Computed values

formula, space group, case, experiment, theory, remark, result
Al₃As₂Sb(010) surface, "Imm2, orthorhombic", 18.8 Å film, -, HSE06@PBE, -, ionisation energy 5.21 eV
GeSi₁₁, "Cm, monoclinic", "V_{Si}⁰ (site 11 of 11), 36-atom cell, Ge-rich", -, PET-OMat-S (machine-learned potential), -, formation energy 3.56 eV
MgCl₂, -, 2D sheet, -, DFT-LDA, -, in-plane ⟨Y_2D⟩ 35.99 N/m
gamma-HMnO2, P21/c, "F substituting for O (3-fold site), 1 in 16", -, r2SCAN meta-GGA, doubtful, net spin magnetization integrated over the cell 0.085 μ_B; maximum local spin moment 3.654 μ_B
In₄SeS₃, "Pm, monoclinic", "N_{Se}, 1 in 4", -, r2SCAN meta-GGA, -, substitutional energy 3.24 eV
hexagonal-diamond Ge(101̄0) surface, -, "17.3 Å film, hydrogen-capped", -, HSE06 hybrid DFT, "doubtful: the step to a band edge, which was taken from another method's bands, may not hold here", ionisation energy 4.55 eV
Mn2SSe, P3m1, "(11-20) surface, 8.0 Å film", -, vdW-DF2, not the ground state, maximum local spin moment 4.682 μ_B
AlSe, "C2/m, monoclinic", "2D sheet, 5 layers", -, HSE06@PBE, -, calculated energy band gap 1.98 eV
AlGaN₂(010) surface, "Cm, monoclinic", 7.9 Å film, -, PET-OMAD-S (machine-learned potential), -, surface energy per unit area 2.09 J m⁻²
HgCdTe₂, -, "thin (112̄0)-oriented layer, about 9 Å thick ({110} on the underlying cubic axes), with S for the outermost Te", -, DFT (PBEsol), -, mean distance to the closest neighbouring atom 2.593 Å; separation of the outermost nuclei along the surface normal 6.531 Å; nearest-neighbour distance from a substitution site to the rest of the slab 2.501 Å
Ga₂In₆PAs₇, "Pm, monoclinic", "Si_{Ga} (next to 3 As and 1 P), 1 in 4", -, DFT-LDA, doubtful: it includes the strain energy of another functional's geometry, substitutional energy 1.03 eV
wolframite NbInO₄(001) surface, -, 5.2 Å film, -, PBE0@PBE, -, ionisation energy 8.60 eV
GaAl₃Be₂O₈, "Pm, monoclinic", "Ge_{Al} (site 2 of 3), 1 in 9", -, RPBE, doubtful: it includes the strain energy of another functional's geometry, substitutional energy 5.59 eV
B3 AlAs(110) surface, -, 6.1 Å film, AlAs (F-43m): ionisation energy 6 eV, vdW-DF-C09, -, ionisation energy 5.29 eV
MnO, "R3̄m, rhombohedral", "Liᵢ⁰, 28-atom cell, O-rich", -, DFT (PBE), -, formation energy 1.71 eV
Sr5Ca3, I4/mmm, -, -, DFT (PBE), -, cell parameter a 8.342 Å; unit-cell parameter c 11.45 Å
GaInNAs, "P3m1, trigonal", -, -, PET-OMAD-S (machine-learned potential), -, formation energy per atom -0.11 eV per atom
ReW₃, "Pm3̄n, cubic", "V_{W}⁰, 32-atom cell", -, DFT (PBEsol), -, DOS near E_F (about ±0.4 eV) 0.636 states/eV per atom
GeAsSe, -, "Ge_{As}⁰ in a sheet, 24-atom cell, from the pure elements", -, PET-OMat-S+D3(BJ) (machine-learned potential), -, formation energy 0.71 eV
AlBN₂(010) surface, "Pmc2₁, orthorhombic", 15.1 Å film, -, DFT (PBE), -, electron affinity (EA) 3.10 eV
NiAs-type FeSe, -, -, "a = 3.632, c = 5.91 Å (B8_1), density 6.7 g/cm³ (hexagonal, 298 K)", DFT (PBE), -, cell parameter a 3.827 Å; unit-cell parameter c 5.019 Å; crystallographic density D_x 7.032 g cm⁻³; mean distance to the closest neighbouring atom 2.525 Å; smallest interatomic separation 2.510 Å
zinc-blende GaN, "F4̄3m, cubic", "Ge_{Ga}, 1 in 27", -, DFT (PBE), -, cell parameter a 4.559 Å; average of the 4 shortest interatomic distances from the doping site 1.919 Å; volume change per atom 0.683 %
SnGeO₄(001) surface, "P4̄2₁m, tetragonal", 6.1 Å film, -, DFT (PBEsol), -, electron affinity (EA) 6.52 eV
TiWO4, Pc, -, -, DFT (PBE), -, average volume per atom 10.3 Å3/atom